First-principles data

interstitial hydrogen in amorphous indium–gallium–tin–zinc oxide, In:Ga:Sn:Zn = 2:1:1:2 (avg. over O sites with 1 O–In, 2 O–Ga and 1 O–Zn bonds) was studied in r2SCAN (remark: a learned potential made the glass; not checked against measurements), where its relative site energy versus the average O site (q = +1) equals 0.19 eV. Within r2SCAN, interstitial H in amorphous In-Mg-O with an In/Mg atomic ratio of 5/1 (averaged over O sites with O–In coordination number 3) (remark: a learned potential made the glass; not checked against measurements) is found to have a relative site energy versus the average O site (q = +1) of -0.21 eV.